Computed values

formula; case; theory; remark; result
O-vacancy defect in amorphous InGaZnO4; mean over 5 sites with 2 In + 1 Ga + 1 Zn around the O site, Fermi level at the conduction band minimum, against ½O2; HSE06 hybrid DFT; "a learned potential made the glass; not checked against measurements"; ΔEf (charge +2) 3.62 eV
B2* on Si-terminated PtSi(011) (setting with b < a < c); -; r²SCAN+rVV10//rev-vdW-DF2; the same calculation in rev-vdW-DF2 missed its lab check; formation energy with BH3(g) and H2(g) as reference states 0.11 eV